DFT results

Q: What does r²SCAN+rVV10 shifted to the HSE06 gap give for AsSeS (P21)?
A: The theoretical onset above band gap is 0.33 eV, the onset of direct absorption at 10 per μm is 2.49 eV, the direct absorption at 589 nm is 0.00 per μm and the efficiency of an ideal solar cell 0.5 μm thick by direct absorption is 14.2 %.

Q: What does DFT (r2SCAN) give for TiSc3N4 (Cmmm)?
A: The mean Bader basin volume (Sc) is 8.5 Å³, the mean Bader basin volume (Ti) is 8.0 Å³ and the mean Bader basin volume (N) is 13.2 Å³.

Q: What does DFT (r2SCAN) give for Ni5Sr2Si4 (C2/m)?
A: The width of hyperbolic range is 0.00 eV and the mean interband ε2 from 800 to 2500 nm is 25.

Q: What does hybrid DFT (HSE06) give for beta-CrPO4?
A: The theoretical band gap is 4.32 eV.

Q: What does r²SCAN shifted to the HSE06 gap give for Sc2RaF8 (C2)?
A: The refractive index at 589 nm (at 22° from c) is 1.50, the refractive index at 589 nm (along b) is 1.51 and the refractive index at 589 nm (at 13° from a) is 1.52.

Q: What does r²SCAN+rVV10 give for Nb3SI7 (P21/c)?
A: The formation energy is -0.76 eV per atom.

Q: What does r²SCAN+U give for ZrMn2Sr3O9 (P-3m1)?
A: The quadrupole coupling size (Zr) is 6.36 MHz and the highest NQR line (Zr) is 1.91 MHz.

Q: What does DFT (r2SCAN) give for Cu3BaF9 (Amm2)?
A: The mean electron effective mass is 5.20 electron masses.